First-principles data

triniobium aluminide in Pm-3n, free-standing [100] nanowire (d = 0.59 nm), modeled as a periodic Al₂Nb₆ cell of 8 atoms; r²SCAN (remark: not checked against measurements; magnetic here, unlike the bulk, perhaps spuriously); formation energy per atom relative to the parent bulk crystal at 0 K: 1.771 eV atom⁻¹; surface excess energy based on nominal area at 0 K: 2.36 J/m²